{"compound": "SrIrIn3", "space_group": "P21/m, monoclinic", "method": "r2SCAN", "hyperbolic bandwidth [eV]": 0.00, "⟨ε_2^inter⟩ (800–2500 nm)": 38}
{"compound": "NaBaInS3", "space_group": "Cmcm, orthorhombic", "method": "HSE06", "computed minimum direct band gap [eV]": 2.67, "computed band gap with SOC [eV]": 2.57}
{"compound": "Nb3WS8", "space_group": "R3m, rhombohedral", "method": "r2SCAN+rVV10", "minimum W–S interatomic distance [Å]": 2.44, "minimum Nb–S interatomic distance [Å]": 2.47}
{"compound": "yttrium indate", "space_group": "R-3c, rhombohedral", "method": "r2SCAN", "minimum In–O interatomic distance [Å]": 2.14, "minimum Y–O interatomic distance [Å]": 2.17}